Computed values

kinetic Monte Carlo on BEEF-vdW (VASP) gives O on Rh(111) exposed to 3.5 L O2 at 300 K a θ_O of 0.33 ML. DFT-HSE06 predicts that phosphorus migrating along the Si(0)-Si(III)-O linkage at the interface between (110) silicon and SiO2 (model E, entry 50, 2.38 Å Si-Si bond, 145° Si-O-Si bridge angle) has an E_form vs. the atom in crystalline Si of 2.19 eV and a hop reaction energy (E_FS − E_IS) of 1.26 eV. OrbMol (a learned potential, on PBE0 structures) gives H3Si–Cl bond activation via AlF insertion an E_bind of the complex of 13.61 kJ/mol and a ΔE of reaction of -113.01 kJ/mol. r²SCAN (VASP, relaxed) predicts that Si hopping along Si⁰-Si¹⁺-O at a Si(110)/SiO2 interface, model C (entry 47: Si-Si 2.35 Å, Si-O-Si 141°) at +3.2% strain has an E_form vs. the atom in crystalline Si of 4.08 eV and a hop reaction energy (E_FS − E_IS) of -1.65 eV. kinetic Monte Carlo on the mean of r²SCAN and BEEF-vdW predicts that oxygen on Ru(0001), after 1 L of O2 at 300 K has a θ_O of 0.15 ML. PET-MAD (a learned potential) predicts that Ge hopping along O-Si⁴⁺-O in amorphous SiO2 with an oxygen vacancy (around 9: Si-O-Si 118° and 126°) has a hop reaction energy (E_FS − E_IS) of -1.14 eV and a migration barrier of 0 eV. kinetic Monte Carlo on the mean of r²SCAN and BEEF-vdW gives the oxygen left on a one-atom-thick palladium overlayer on the (0001) face of ruthenium by an exposure of 1000 L to O2 at 550 K a θ_O of 0.00 ML. r²SCAN (VASP, relaxed) gives Ga for Si in plane 3 (site 1, with 4 Si as neighbours) at a contact of amorphous Ti0.50Si0.50 on Si, sample 2 an E_seg (bulk → site) of -1.00 eV, a ΔΦ_Bn of 0.230 eV and a change in volume relative to the undoped structure of -0.584 Å³. PET-MAD (a learned potential) predicts that oxygen on Li_ML/Pt(111) has an adsorption energy of oxygen at a coverage of 1/4 ML of -4.17 eV, an adsorption energy E_ads of the O added between 1/4 and 1/2 ML of -3.03 eV, a differential E_ad of O (θ from 1/2 to 1 ML) of -2.31 eV and an out-of-plane O vibration frequency at 1/4 monolayer of 340 cm⁻¹. PET-MAD (a learned potential) predicts that a Σ13(510) Mo grain boundary with S substituted at both the loose and tight sites has an energy of segregation per defect of -2.30 eV, a grain boundary energy (GBE) of -1.22 J m⁻² and a GB expansion e_GB of 1.29 Å. r²SCAN (our DFT code, free layers: 2, k points: 12, layers: 4, vacuum ang: 18) predicts that oxygen on the (0001) face of scandium subjected to -2.5% strain has an adsorption energy of oxygen at a coverage of 1/4 ML of -6.70 eV, an adsorption energy E_ads of the O added between 1/4 and 1/2 ML of -6.71 eV, a differential E_ad of O (θ from 1/2 to 1 ML) of -6.70 eV and a work function at 1/4 ML relative to the clean surface of -0.11 eV. a tunnelling model on r²SCAN (VASP, relaxed) predicts that S for Si in plane 2 (site 1, with 4 Si as neighbours) at a contact of amorphous Ti0.50Si0.50 on Si, sample 14 has a decimal logarithm of the specific contact resistivity in ohm cm² of -9.27. HSE06 with spin–orbit coupling gives In for Si in plane 5 (site 1, with 4 Si as neighbours) at a contact of amorphous Mo0.33Si0.67 on Si, sample 4 an E_seg (bulk → site) of -0.258 eV and a ΔΦ_Bn of 0.230 eV. PET-MAD (a learned potential, unrelaxed) gives In in a void of the film (site 1, with 2 Ti and 8 Si as neighbours) at a contact of amorphous Ti0.50Si0.50 on Si, sample 10 an E_seg (bulk → site) of 2.03 eV. r²SCAN (PySCF, basis: jul-cc-pV(Q+d)Z) predicts that the insertion of SiH(OH) into H3Si-F has an E_bind of the complex of 12.54 kJ/mol, an energy of the insertion transition state relative to the free reactants of 4.82 kJ/mol and a ΔE of reaction of -212.54 kJ/mol. HSE06 (CP2K, on relaxed structures) gives B hopping along O-Si⁴⁺-O in amorphous SiO2 with an oxygen vacancy (around 63: Si-O-Si 127° and 147°) a hop reaction energy (E_FS − E_IS) of -1.92 eV and a migration barrier of 0.594 eV. PET-MAD (a learned potential) predicts that a Ru (10-13) grain boundary with S at interstitial site 1 and substitutional C at the tight site has an energy of segregation per defect of 0.181 eV and a GB expansion e_GB of 1.23 Å. DFT-HSE06 predicts that Pt hopping along O-Si⁴⁺-O at a Si(110)/SiO2 interface, model G (around 18: Si-O-Si 137° and 153°) at -0.1% strain has an E_form vs. the atom in crystalline Si of 2.24 eV, a hop reaction energy (E_FS − E_IS) of 1.48 eV and a migration barrier of 2.86 eV. r²SCAN (our DFT code) predicts that oxygen on the (111) face of silver subjected to -2% strain has an adsorption energy of oxygen at a coverage of 1/4 ML of -0.326 eV and a work function at 1/4 ML relative to the clean surface of 1.22 eV. r²SCAN (VASP, on a learned potential's structure) gives S diffusion along the Si²⁺-O-Ge path with Ge on the Si⁴⁺ site in Si(001)/SiO2 interface model A (across 15, Si-O-Si bond angle 142°) an E_form vs. the atom in crystalline Si of 1.34 eV and a hop reaction energy (E_FS − E_IS) of -0.226 eV. PET-MAD (a learned potential) predicts that the O/Os(1 ML)/Ru/Os(0001) system subjected to -2% strain has an adsorption energy of oxygen at a coverage of 1/4 ML of -3.30 eV, an adsorption energy E_ads of the O added between 1/4 and 1/2 ML of -3.01 eV, a differential E_ad of O (θ from 1/2 to 1 ML) of -2.41 eV and an out-of-plane O vibration frequency at 1/4 monolayer of 539 cm⁻¹. PET-MAD (a learned potential) gives H migration along O-Si⁴⁺-O at the Si(001)/SiO2 interface (model B, around site 30, Si-O-Si angles 153° and 157°) a hop reaction energy (E_FS − E_IS) of -0.190 eV and a migration barrier of 1.24 eV. r²SCAN (our DFT code) predicts that O-covered Ti(0001) has an adsorption energy of oxygen at a coverage of 1/4 ML of -6.39 eV and an out-of-plane O vibration frequency at 1/4 monolayer of 468 cm⁻¹. r²SCAN (our DFT code, free layers: 2, k points: 12, layers: 4) gives oxygen on the (111) face of aluminum subjected to +3% strain an adsorption energy of oxygen at a coverage of 1/4 ML of -4.65 eV, an adsorption energy E_ads of the O added between 1/4 and 1/2 ML of -5.14 eV, a work function at 1/4 ML relative to the clean surface of -0.11 eV and an out-of-plane O vibration frequency at 1/4 monolayer of 385 cm⁻¹.